the GeSb₂Te₄(0001)/LaP(100) interface was studied in r2SCAN+rVV10 with HSE06 band edges (remark: this method missed its lab check), where its band offset VBM(GeSb₂Te₄) − VBM(LaP) equals -0.09 eV and its band offset CBM(GeSb₂Te₄) − CBM(LaP) equals -0.04 eV.

IrGe2 (I4/mcm) was studied in r²SCAN, where its V_zz(Ir) equals -3.57 ×10²¹ V/m², its Ir-site field-gradient asymmetry parameter equals 0.00, its magnitude of the Ir quadrupole coupling constant equals 70.4 MHz, its highest NQR transition frequency for Ir equals 35.2 MHz and its Ge-site field-gradient asymmetry parameter equals 0.08.

CaGa₂O₇Sb₂ (R32) was studied in r²SCAN, where its Ca RMS displacement per axis at 0 K equals 0.050 Å, its Ga RMS displacement per axis at 0 K equals 0.040 Å, its Sb RMS displacement per axis at 0 K equals 0.038 Å and its O RMS displacement per axis at 0 K equals 0.066 Å.

IrTi₂V (Ama2) was studied in r²SCAN, where its magnitude of the Ir quadrupole coupling constant equals 75.4 MHz and its highest NQR transition frequency for Ir equals 39.2 MHz.

Within r²SCAN, BaCa₂Ga (P4/mmm) is found to have a V_zz(Ba) of -10.1 ×10²¹ V/m², a magnitude of the Ba quadrupole coupling constant of 57.9 MHz, a highest NQR transition frequency for Ba of 29.0 MHz, a V_zz(Ca) of 0.33 ×10²¹ V/m², a magnitude of the Ca quadrupole coupling constant of 0.323 MHz and a highest NQR transition frequency for Ca of 0.069 MHz.

Within r2SCAN+U+rVV10, Cl₆Fr₂V (I4/mmm) is found to have a T_C of 1.5 K, a T_MF of 2.1 K, a Θ_CW of 2.1 K, a spin-wave bandwidth of 2.8 meV, a stiffness constant D in the magnon dispersion E = Dq² of 6.6 meV Å² and an exchange stiffness A of 0.01 pJ/m.

Within r2SCAN+U, CoFeMgO₄ (P4₁22) is found to have a largest spin magnetic moment in an atom-centered sphere of 4.02 Bohr magnetons and an energy of the lowest competing magnetic order relative to the lowest altermagnetic order of -9.6 meV per magnetic atom.

Within r2SCAN with HSE06 band edges, substitutional oxygen on the nitrogen site (ON) in CuHf₂LaN₄ (Cmcm) (4c site at fractional coordinates (0, 0.44, 0.25), chemical potentials from the compound's predicted decomposition products) (remark: further charges may be stable) is found to have a defect formation energy ΔH_D,q (q = +1, E_F = E_V) of 0.38 eV and a defect formation energy ΔH_D,q (q = 0, E_F = E_V) of 1.38 eV.

Within r²SCAN, Co₃Ge₂Mn (P-3m1) is found to have a stiffness matrix element C33 of 189 GPa.

Within r²SCAN, the 193Ir Mössbauer spectrum of SrIrGa2 (R-3m) is found to have an Ir Mössbauer ΔE_Q of 2.06 mm/s, a V_zz(Ir) of 13.3 ×10²¹ V/m² and an Ir-site field-gradient asymmetry parameter of 0.00.

NbP₂S₆ (P1) was studied in r2SCAN+rVV10, where its Nb RMS displacement per axis at 298 K equals 0.099 Å, its P RMS displacement per axis at 298 K equals 0.095 Å and its S RMS displacement per axis at 298 K equals 0.113 Å.

Within r2SCAN+SOC, YNi4Cu (P-6m2) is found to have a magnetocrystalline anisotropy constant of -0.062 MJ/m³ and a magneto-crystalline anisotropy energy E_MCA of -0.0078 meV per magnetic atom.

Within r2SCAN+U, A-site-ordered perovskite CaCu₃Mn₄O₁₂ (600 K) is found to have a 50% quantile of the κ_L-weighted phonon frequency distribution for a 100 nm grain size of 111 cm^-1 and a 90% quantile of the κ_L-weighted phonon frequency distribution for a 100 nm grain size of 303 cm^-1.

Co₃FeHf₄ (I4/mmm) was studied in r2SCAN+SOC, where its m_orb(Hf) for M ∥ c equals -0.020 Bohr magnetons and its orbital magnetic moment of hafnium with spins along the a axis equals -0.021 Bohr magnetons.

Within r2SCAN+rVV10, NpPm₂Rb₂S₆ (C2/m) (remark: 4f levels left out) is found to have a formation energy per atom including spin-orbit coupling of -2.052 eV atom⁻¹.

WTe2 (P-6m2) was studied in r2SCAN+SOC (remark: The undoped crystal's own electrons and holes change the coefficient by 10 μV/K or more up to 10¹⁹ per cm³ at 900 K, and the second set's often at heavier doping and lower temperature too. Those values hang on the gap, and on giving electrons and holes the same relaxation time. r2SCAN usually makes a gap too narrow. HSE06 gives these bands a gap of 0.97 eV), where its undoped c-axis Seebeck coefficient at 600 K equals -732 μV K⁻¹ and its undoped c-axis Seebeck coefficient at 900 K equals -563 μV K⁻¹.